r²SCAN gives Ag7Zn2InSb2 (Cmmm) an interband part of Im ε(ω) at a photon energy of 0.5 eV of 115, an interband part of Im ε(ω) at a photon energy of 0.75 eV of 77, an interband part of Im ε(ω) at a photon energy of 1 eV of 43, an interband part of Im ε(ω) at a photon energy of 1.25 eV of 36, an interband part of Im ε(ω) at a photon energy of 1.5 eV of 29 and an interband part of Im ε(ω) at a photon energy of 2 eV of 21.
r²SCAN gives RuZnSn (I4/mmm) a size of the Zn NMR quadrupolar coupling C_Q of 29.3 MHz, a maximum zinc nuclear quadrupole resonance (NQR) frequency of 8.40 MHz, an electric field gradient V_zz at Sn of -3.12 ×10²¹ V/m² and a η of the EFG at Sn of 0.00.
r²SCAN predicts that La2Au4ZnGa3 (P-4m2) has an E_form of -0.73 eV per atom.
r²SCAN gives YRhGa5 (P4/mmm) a 4d-projected electron count per Y site in the occupied bands of 2.5, an yttrium 4d band centre (filled states only, Fermi level at zero) of -2.96 eV, a 4d-projected electron count per Rh site in the occupied bands of 8.4, a rhodium 4d band centre (filled states only, Fermi level at zero) of -3.24 eV, a 4s-projected electron count per Ga site in the occupied bands of 1.1 and a gallium 4s band centre (filled states only, Fermi level at zero) of -6.67 eV.